| Compound | Symmetry | Functional | CBM effective mass [m_e] |
|---|---|---|---|
| GeSbS3 | R-3 | rVV10 | 0.16 |